formula	space group	case	method	remark	result
the gas-phase reaction Mo(N(CH3)2)4 + SiH3OH → Mo(N(CH3)2)3(OSiH3) + HN(CH3)2	-	second reactant: a molecular model of a lone silanol, in its smallest model; surface modeled: silica	transition-state theory with Eckart tunneling on PW6B95-D3(BJ)//ωB97X-D3(BJ)	not checked against measurements; overstated, as the saddle lies below the reactants	log10 k_HPL at 100 °C (k in cm³/molecule/s) -13.4; log10 k_HPL at 200 °C (k in cm³/molecule/s) -13.7; log10 k_HPL at 300 °C (k in cm³/molecule/s) -13.9; log10 k_HPL at 400 °C (k in cm³/molecule/s) -14.0
a-InGaZnO (In:Ga:Zn = 2:1:1)	-	In atom (bonded to 6 O; 3.44 Å from the defect) at an O vacancy holding one H (charge -1; as H on metal; the missing O was bonded to 1 In, 1 Ga and 1 Zn; nearest metals In at 2.2 Å, In at 2.6 Å, Ga at 3.3 Å, Zn at 3.6 Å and Ga at 3.8 Å)	HSE06 on r²SCAN geometries	such values missed their lab check, which had only other elements; a learned potential made the glass; it may ionize in a larger cell; metals trap two of the electrons, and in HSE06 such forms are almost never as stable as charge +1; includes a lasting rearrangement of the glass	C_Q (e²qQ/h) of ¹¹⁵In -144 MHz
Mg-doped m-HfO2 (P21/c), 6.25 cat% Mg, with 3.12% compensating O vacancies	-	0% biaxial strain relative to the polar phase's (001) plane, lowest-energy orientation for this phase, one Hf30Mg2O62 SQS cell	DFT-LDA	not checked against measurements	shortest axis of the pseudocubic unit cell 4.982 Å; median of the three pseudocubic lattice parameters 5.156 Å; longest pseudocubic axis 5.218 Å
surface dissociation step CCCC(ad) → 2 C2(ad) on CoAl(110), Al/Co termination	-	-	harmonic transition-state theory on RPBE//rev-vdW-DF2	-	log10 of the forward rate constant in s⁻¹ at 200 °C -4.0; log10 of the forward rate constant in s⁻¹ at 300 °C -1.0; log10 of the forward rate constant in s⁻¹ at 400 °C 1.1
gas-phase dissociation EtCpH → C7H9 (SMILES C[CH]C1=CC=CC1) + H	-	parent molecule: 1-ethylcyclopentadiene	CCSD(T)//ωB97X-D3(BJ)	not checked against measurements	bond dissociation energy (BDE) at 0 K 3.39 eV
densified amorphous SiO2	-	one Ar atom, at one cell's bottleneck, in a ring of 7 Si and 7 O atoms, centred 1.83 Å from the nearest atom of the undisturbed glass, closest contact Ar to O 2.43 Å	r²SCAN+rVV10	not checked against measurements; the glass is a bond-switching model	permeation barrier (highest point on the lowest-barrier path through the glass, relative to the free gas) 3.03 eV; bottleneck energy of the easiest diffusion path through the glass, relative to the most stable site 2.77 eV; change in the permeation barrier due to zero-point motion 0.04 eV
crystalline LaF3	P-3c1	etch reaction LaF3(s) + Hacnac(g) → LaF2(acnac)(g) + HF(g) (acnac = 4-iminopent-2-en-2-olate)	HSE06-D3(BJ)//r²SCAN+rVV10	only r2SCAN+rVV10 has a lab check's verdict	net reaction energy per atom removed 4.32 eV
Ni(acac)2 adsorbed on Al/Ni-terminated NiAl(110) precovered with 2.4 CH3 per nm²	-	1.64 nm² cell, acac: acetylacetonate	rev-vdW-DF2	this method missed its lab check on clean surfaces	adsorption energy, with more negative values meaning stronger binding -1.79 eV; coverage-induced change in adsorption energy from the clean surface (positive if weaker) -0.02 eV
TiSi2 (titanium silicide)	Fddd, no. 70	V_Ti–P complex, P surrounded by 7 Si and 4 Ti, one Si transferred from the Si to the Ti sublattice, including the cost of creating the vacancy, relative to P in gas-phase P2 and pure elemental Ti	PBEsol on rescaled r²SCAN geometries	not checked against measurements	dissolution energy neglecting zero-point vibrations 2.67 eV; solution energy E_sol with r²SCAN ZPE 2.69 eV
Si2ON2	Cmc21	interstitial H	r²SCAN with HSE06 band edges	a lower state may be missing	zero-phonon line energy E_ZPL for capture of a hole by the defect with charge -1 3.34 eV; lattice relaxation energy for hole capture by the -1 charge state 2.02 eV; mean energy of the phonons coupled to hole capture by a centre of charge -1 57 meV; lower bound on the Huang–Rhys factor S for hole capture in charge state -1 35.3; classical activation barrier to radiationless hole capture at a centre of charge -1 0.21 eV; free-to-bound emission linewidth at 300 K (hole capture in charge state -1) 0.90 eV
4H-SiC (P63mc) with B on 6.25% of the C sites (3.0×10²¹ cm⁻³)	-	periodic array of neutral dopants, site beside 4 Si (quasi-cubic), at the undoped r2SCAN lattice, site symmetry 3m, no spin-orbit coupling	HSE06 on r²SCAN geometries	not checked against measurements	calculated undoped host band gap 3.137 eV
Si–Ta pair (neutral atoms, isolated)	-	lowest-lying state found, measured from the free-atom dissociation limit	scalar-relativistic CCSD(T)	not checked against measurements; lacks spin-orbit coupling, which matters here	two-body interaction energy at 1.6 Å separation 6.655 eV; two-body interaction energy at 2 Å separation -2.172 eV; two-body interaction energy at 2.2 Å separation -2.854 eV